Calculated properties

hybrid DFT (HSE06) predicts that the (Va_O–Y_La) defect complex in A-La2O3 (charge -1, spin 1/2, on the O site with 6 La at a mean 2.73 Å, about C1 symmetry, nucleus: La with 7 O at 2.31 to 2.77 Å, 3.96 Å from the atom with the most spin) (remark: this charge is never the stable one; the defect's images may have set the spin's place; the isotropic part lacks core polarization) has a ¹³⁹La A-tensor principal component (smallest in magnitude) of 13.8 MHz, a principal ¹³⁹La hyperfine coupling of second-largest magnitude of 14.4 MHz and a lanthanum-139 principal hyperfine constant Azz (largest in magnitude) of 15.0 MHz.
DFT (PBEsol) gives the band of the twist of CH2 bonded to C and N (mixed with the umbrella of CH3 bonded to C; the higher in wavenumber of 2 such; one mode per cell) at the reacting site after the step O-H* + SiMe3(NEt2) → O-SiMe2(NEt2)* + CH4 on amorphous SiO2 with 4.1 OH/nm² (cell area 1.5 nm²) (remark: such values missed their lab check in r2SCAN+rVV10; one small patch, and a learned potential made the glass; the product may have lower forms) a harmonic frequency of 1323 cm⁻¹.